Crystal	Space group	Theory	Energy of formation [eV per atom]
Sr<sub>4</sub>Li<sub>3</sub>CsCl<sub>12</sub>	Im-3	r2SCAN+rVV10	-2.55
TaMo3B2C2	Amm2	r2SCAN	-0.47
IrRhCoNb	Pmmm	r2SCAN	-0.43
C28H20Br2HgN8O2	P-1	r2SCAN+rVV10	-0.07
AuErO<sub>3</sub>	P2<sub>1</sub>/m	r2SCAN	-2.12
Co<sub>4</sub>HfSc	F-43m	r2SCAN	-0.27
Fr<sub>2</sub>Te	Fm-3m	r2SCAN+rVV10	-1.15
MgSrTe<sub>2</sub>	R-3m	r2SCAN+rVV10	-1.48
HfNbMoIr	F-43m	r2SCAN	-0.55
C<sub>10</sub>H<sub>20</sub>MoN<sub>2</sub>O<sub>2</sub>	P-1	r2SCAN+rVV10	-0.29
PdSr<sub>6</sub>Ba<sub>2</sub>	Fm-3m	r2SCAN	-0.17
FrMoS<sub>2</sub>O<sub>8</sub>	P-3	r2SCAN+U	-1.85
PtZr<sub>3</sub>S	Cmcm	r2SCAN	-1.24
VO(SO<sub>4</sub>)·H<sub>2</sub>O	P2<sub>1</sub>2<sub>1</sub>2<sub>1</sub>	r2SCAN+U	-1.69
Dy<sub>2</sub>BaTe<sub>4</sub>	Pnma	r2SCAN+rVV10	-1.84
Sr5AgAu	P21/m	r2SCAN	-0.30
PuTlGe<sub>2</sub>Br<sub>8</sub>	P-1	r2SCAN+rVV10	-1.03
AlNb<sub>6</sub>Ta	Pm-3	r2SCAN	-0.13
Pu<sub>2</sub>CrBaN<sub>4</sub>	Cmcm	r2SCAN	-1.24
Ac4N3	R-3m	r2SCAN+rVV10	-1.17
Bi<sub>12</sub>Pd<sub>4</sub>Sr	Im-3	r2SCAN+rVV10	-0.27
SnScBa	P4/nmm	r2SCAN	-0.70
Sn<sub>2</sub>Au<sub>2</sub>CeBa	P-3m1	r2SCAN	-0.85
Rh<sub>2</sub>HfSc	Fm-3m	r2SCAN	-0.99
FeCoSi	P-62m	r2SCAN	-0.28
B2TeO6	P21/c	r2SCAN	-1.71
Bi2MnCrO6	P1	r2SCAN+U	-1.76
USm<sub>3</sub>Rb<sub>3</sub>S<sub>8</sub>	R-3m	r2SCAN+rVV10	-2.08
Ba<sub>4</sub>SbSe<sub>2</sub>	I4<sub>1</sub>/amd	r2SCAN+rVV10	-1.75
AgPd<sub>5</sub>Sc<sub>2</sub>	Pbam	r2SCAN	-0.82
Ti<sub>2</sub>Ca<sub>2</sub>O<sub>5</sub>Br<sub>2</sub>	I4/mmm	r2SCAN+rVV10	-3.13
Pt<sub>6</sub>Pd<sub>2</sub>Ir	C2/m	r2SCAN	0.03